## SmCuTeS in Pbca, #61
DFT (r2SCAN) results
bulk modulus B: 71 GPa

## YHf2Zn9 in R-3m
DFT (r2SCAN) results
bulk modulus B: 107 GPa

## InRhF6 in R-3
DFT (r2SCAN) results
bulk modulus B: 40 GPa

## Ca2Co2Ge2C in C2/m, #12
DFT (r2SCAN) results
bulk modulus B: 81 GPa